Simulation summary

1. AlB2N3 (I-4m2), +2.25% biaxial strain in the (110) plane: PBEsol on HSE06 bands with spin–orbit coupling electron mobility at 300 K (mean over directions) 626.7 cm²/(V s), electron mobility at 300 K (in the strained plane, on average) 733.0 cm²/(V s), electron mobility at 300 K (normal to the strained plane) 414.2 cm²/(V s), hole mobility at 300 K (mean over directions) 145.9 cm²/(V s), hole mobility at 300 K (in the strained plane, on average) 123.3 cm²/(V s), hole mobility at 300 K (normal to the strained plane) 191.0 cm²/(V s)
2. CaS (P63/mmc), +1% uniaxial strain along [11-20]: PBEsol on HSE06 bands with spin–orbit coupling electron mobility at 300 K (mean over directions) 50.44 cm²/(V s), electron mobility at 300 K (along the stress) 64.69 cm²/(V s), electron mobility at 300 K (across the stress, on average) 43.32 cm²/(V s)
3. luzonite Ga3AlAs4 (P-43m): PBEsol on HSE06 bands with spin–orbit coupling electron mobility at 300 K (mean over directions) 5284 cm²/(V s), hole mobility at 300 K (mean over directions) 322.1 cm²/(V s)
4. RuAsP (Pmn21), +2% biaxial strain in the (001) plane: PBEsol on HSE06 bands with spin–orbit coupling electron mobility at 300 K (mean over directions) 100.2 cm²/(V s), electron mobility at 300 K (in the strained plane, on average) 124.7 cm²/(V s), electron mobility at 300 K (normal to the strained plane) 51.03 cm²/(V s)
5. LiInAs (P-3m1): PBEsol on HSE06 bands with spin–orbit coupling electron mobility at 300 K (mean over directions) 3105 cm²/(V s), electron mobility at 300 K (in the basal plane) 2615 cm²/(V s), electron mobility at 300 K (along c) 4083 cm²/(V s), hole mobility at 300 K (mean over directions) 488.3 cm²/(V s), hole mobility at 300 K (in the basal plane) 144.1 cm²/(V s), hole mobility at 300 K (along c) 1177 cm²/(V s)
6. GaAlSb2 (R3m): PBEsol on HSE06 bands with spin–orbit coupling electron mobility at 300 K (mean over directions) 10330 cm²/(V s), electron mobility at 300 K (in the basal plane) 11370 cm²/(V s), electron mobility at 300 K (along c) 8242 cm²/(V s), electron mobility at 300 K (in the strained plane, on average) 11370 cm²/(V s), electron mobility at 300 K (normal to the strained plane) 8242 cm²/(V s) [measured: Al0.5Ga0.5Sb (alloy, F-43m): electron mobility 119 cm²/(V s) (film, 4.1e+17 carriers per cm³, 300 K, Hall mobility, n-type, Te-doped, in the dark)]
7. Al2CTe (I-42d): PBEsol on HSE06 bands with spin–orbit coupling electron mobility at 300 K (mean over directions) 546.8 cm²/(V s), electron mobility at 300 K (in the basal plane) 626.5 cm²/(V s), electron mobility at 300 K (along c) 387.2 cm²/(V s), hole mobility at 300 K (mean over directions) 69.06 cm²/(V s), hole mobility at 300 K (in the basal plane) 58.26 cm²/(V s), hole mobility at 300 K (along c) 90.67 cm²/(V s)
8. gallium(III) sulfide (Imm2): PBEsol on HSE06 bands with spin–orbit coupling electron mobility at 300 K (mean over directions) 226.6 cm²/(V s), electron mobility at 300 K (in the strained plane, on average) 221.6 cm²/(V s), electron mobility at 300 K (normal to the strained plane) 236.6 cm²/(V s), hole mobility at 300 K (mean over directions) 12.99 cm²/(V s), hole mobility at 300 K (in the strained plane, on average) 15.93 cm²/(V s), hole mobility at 300 K (normal to the strained plane) 7.115 cm²/(V s) [measured: Ga2S3 (β, hexagonal, P63mc): electron mobility 28 cm²/(V s)]
9. MgCdZnS3 (P3m1), -2.4% biaxial strain in the (0001) plane: PBEsol on HSE06 bands with spin–orbit coupling electron mobility at 300 K (mean over directions) 317.6 cm²/(V s), electron mobility at 300 K (in the strained plane, on average) 303.7 cm²/(V s), electron mobility at 300 K (normal to the strained plane) 345.5 cm²/(V s), hole mobility at 300 K (mean over directions) 16.34 cm²/(V s), hole mobility at 300 K (in the strained plane, on average) 23.97 cm²/(V s), hole mobility at 300 K (normal to the strained plane) 1.091 cm²/(V s)
10. InGa3N4 (Pmm2): PBEsol on HSE06 bands with spin–orbit coupling electron mobility at 300 K (mean over directions) 2123 cm²/(V s)
11. CaAlSnH (P3m1): PBEsol on HSE06 bands with spin–orbit coupling electron mobility at 300 K (mean over directions) 175.3 cm²/(V s), electron mobility at 300 K (in the basal plane) 238.1 cm²/(V s), electron mobility at 300 K (along c) 49.75 cm²/(V s), hole mobility at 300 K (mean over directions) 599.1 cm²/(V s), hole mobility at 300 K (in the basal plane) 796.5 cm²/(V s)
12. SrTe (P63/mmc): PBEsol on HSE06 bands with spin–orbit coupling electron mobility at 300 K (mean over directions) 50.75 cm²/(V s), electron mobility at 300 K (in the basal plane) 55.83 cm²/(V s), electron mobility at 300 K (along c) 40.60 cm²/(V s), electron mobility at 300 K (along the stress) 55.83 cm²/(V s), electron mobility at 300 K (across the stress, on average) 48.21 cm²/(V s), hole mobility at 300 K (mean over directions) 60.80 cm²/(V s)
13. SrTiN2 (P4/nmm): PBEsol on HSE06 bands with spin–orbit coupling electron mobility at 300 K (mean over directions) 142.9 cm²/(V s), electron mobility at 300 K (in the basal plane) 214.3 cm²/(V s), electron mobility at 300 K (along c) 0.033 cm²/(V s), hole mobility at 300 K (mean over directions) 75.30 cm²/(V s), hole mobility at 300 K (in the basal plane) 97.23 cm²/(V s), hole mobility at 300 K (along c) 31.45 cm²/(V s)
14. ScGaAl2N4 (Pm), at 4 GPa: PBEsol on HSE06 bands with spin–orbit coupling electron mobility at 300 K (mean over directions) 496.6 cm²/(V s)
15. Y2ScInN4 (Pmm2), -3.6% uniaxial strain along [001]: PBEsol on HSE06 bands with spin–orbit coupling electron mobility at 300 K (mean over directions) 186.9 cm²/(V s), electron mobility at 300 K (along the stress) 273.4 cm²/(V s), electron mobility at 300 K (across the stress, on average) 143.6 cm²/(V s), hole mobility at 300 K (mean over directions) 100.5 cm²/(V s), hole mobility at 300 K (along the stress) 200.4 cm²/(V s), hole mobility at 300 K (across the stress, on average) 50.53 cm²/(V s)
16. ScInAl2N4 (P-4m2): PBEsol on HSE06 bands with spin–orbit coupling electron mobility at 300 K (mean over directions) 738.0 cm²/(V s), electron mobility at 300 K (in the basal plane) 720.3 cm²/(V s), electron mobility at 300 K (along c) 773.3 cm²/(V s), hole mobility at 300 K (mean over directions) 31.86 cm²/(V s), hole mobility at 300 K (in the basal plane) 37.01 cm²/(V s), hole mobility at 300 K (along c) 21.57 cm²/(V s)